Calculated properties

## Mg2NbN3 in R3c, rhombohedral
DFT-r2SCAN results
formation energy: -0.99 eV/atom

## Sc(AsF6)F2 in P21/c, monoclinic
r2SCAN+rVV10 results
volume: 14.9 Å³/atom

## TiCrMnC in P4/mmm
DFT-r2SCAN results
largest atomic moment: 2.86 μB
magnetisation: 0.42 T
size of the spin polarisation at Fermi level: 29 %

## ZrMoO5(1 0 0) surface in C2/c, monoclinic
DFT-r2SCAN results
ionization potential: 7.55 eV